First-principles data

When the (001) facet of ThZrBi in I4/mmm is calculated with PBEsol, the surface energy γ is 1.03 J/m^2. When the (011) facet of NiCuBi6 in Pmn21 (spin polarisation off) is calculated with r2SCAN, the surface energy γ is 0.21 J/m^2. We ran r2SCAN+rVV10 on the (0001) facet of stannic oxide in P-3m1 and found that its surface energy γ is 0.17 J/m^2. We ran r2SCAN on the (011) facet of Sr12GdBi11Cu12S36 in Pm and found that its surface energy γ is 0.40 J/m^2. We ran r2SCAN+rVV10 on the (100) facet of ScAl3C3 in Pnma (remark: may be polar) and found that its surface energy γ is 2.16 J/m^2. We ran r2SCAN+rVV10 on the (015) facet of silver bismuth disulfide in Pnma and found that its surface energy γ is 0.46 J/m^2. When the (203) surface of Li5Ag4AuSc6In4O20 in C2/m is calculated with r2SCAN (remark: may be polar), the surface energy γ is 1.08 J/m^2. When the (103) facet of BaAcSiO3N in P21/c is calculated with r2SCAN, the surface energy γ is 1.12 J/m^2. When the (10-2) surface of Zn2Be3Te5 in P21 is calculated with r2SCAN, the surface energy γ is 0.34 J/m^2. When the (3-1-21) facet of Nb6Tc7Al in R-3 is calculated with r2SCAN, the surface energy γ is 3.07 J/m^2. We ran r2SCAN on the (20-1) facet of strontium aluminate in P21 and found that its surface energy γ is 1.45 J/m^2. When the (110) facet of Be2TeO5 in C2/c is calculated with r2SCAN, the surface energy γ is 0.97 J/m^2.